DFT (r2SCAN) predicts that K₃NaIrO₆ [R-3c] has an average Bader volume per K atom of 19.1 Å3, an average Bader volume per Na atom of 8.8 Å3, an average Bader volume per Ir atom of 9.5 Å3 and an average Bader volume per O atom of 16.2 Å3.

hybrid DFT (HSE06) predicts that Y₂GeBr₂ [R-3m] has a calculated Eg of 0.56 eV.

r2SCAN+U predicts that NaMgMoF₆ [P-31c] has an energy offset ΔE to the next same-spin valence band of 0.00 eV and a magnitude of the VBM offset between spin channels of 2.89 eV.

DFT (r2SCAN) predicts that Ti2V2Zn [I4/mmm] has a small-sphere absorption in water over the 400–700 nm range of 12 μm²/μm³ and a small-sphere absorption in water over the 700–1350 nm range of 4.9 μm²/μm³.

DFT (r2SCAN) gives Ti₅B₂Sb [I4/mcm] a magnetization of 0.24 T and a spin polarisation at the Fermi level of -50 %.

DFT (r2SCAN) predicts that 99Ru Mössbauer spectroscopy of Hf₄Ru₃Rh [I4/mmm] has an average Mössbauer isomer shift (IS) referenced to ruthenium metal of -0.09 mm/s.

r2SCAN+U predicts that ZnNi₂O₄ [I4₁/amd] has a bulk modulus K of 182 GPa.

DFT (r2SCAN) gives 193Ir Mössbauer spectroscopy of CsRb₂IrF₆ [Pmmn] an isomer shift at Ir nuclei with respect to a metallic Ir absorber of -3.02 mm/s.

DFT (r2SCAN) gives Rb [Fm-3m] a calculated Eg of 0.00 eV. In experiments on Rb (phase not stated), the band gap is 0 eV (a metal, no gap).

DFT (r2SCAN) predicts that fct CoPt has a bulk modulus K of 230 GPa.

hybrid DFT (HSE06) predicts that C9H11N3O2 [P-1] has a calculated minimum direct band gap of 4.52 eV and a bandgap calculated with spin–orbit coupling (SOC) of 4.50 eV.

DFT (r2SCAN) gives NbRh7 [Fm-3m] (remark: metallic, and in good metals electrons carry most of the heat) an electronic contribution to the thermal conductivity at 300 K (Wiedemann–Franz law) of 70 W m⁻¹ K⁻¹, a B/G ratio of 1.78, a speed of longitudinal sound waves of 6.33 km s⁻¹, a shear wave velocity of 3.59 km s⁻¹, a Debye-averaged speed of sound of 3.99 km s⁻¹, a Debye temperature (ΘD) of 492 K and a theoretical minimum κL of 1.3 W m⁻¹ K⁻¹.

r2SCAN shifted to the HSE06 gap predicts that SrCa₂TeO₆ [P2₁/c] has a refractive index at 589 nm nearly normal to the ab plane of 1.82, an index of refraction at 6° to the a-axis for a wavelength of 589 nm of 1.84 and an index of refraction for b-polarized light (589 nm) of 1.84.

r2SCAN+U gives SrVO3 [P21/m] an average electron effective mass of 2.70 m_e.

DFT (r2SCAN) predicts that Mg2Rh4AlGe [P4/mmm] has a maximum ρλ over the transport axes of 21.5 ×10⁻¹⁶ Ω m².

r2SCAN+rVV10 gives CsHg2PuBr8 [P-1] an energy offset ΔE to the next same-spin valence band of 0.12 eV and a magnitude of the VBM offset between spin channels of 1.19 eV.